Computed values

formula	symmetry	case	theory	result
La₂IrPt₃Si₄	P4̄m2	-	GGA-PBEsol	near-Fermi-level density of states (DOS, window half-width ≈ 0.4 eV) 0.483 states/eV per atom
Rb2TiCl4Br2	I4/mmm	(101) surface, 11.7 Å film	SevenNet-0+D3(BJ) (machine-learned potential)	specific surface energy 0.2 J/m2
SrNiSn₂Ge	I4mm	neutral strontium vacancy, supercell of 25 atoms	r2SCAN meta-GGA	average outward movement of the atoms coordinating the defect site -0.054 angstrom; largest displacement of a host atom 0.141 angstrom
CaV₃O₈	C2/m	(110) face, 4.7 Å slab	LDA+U	maximum spin magnetic moment on a single atom 0.979 Bohr magnetons